First-principles data

lithium chromium selenide (LiCrSe2), (11-20) film, roughly 7 Å in thickness, a {110} face of the cubic parent, outermost lithium substituted with sodium
functional: WC
DOS within ~0.2 eV of EF: 0.379 states/eV per atom
spin polarization ratio near the Fermi energy: 100 %
highest spin moment of any atom: 3.049 μB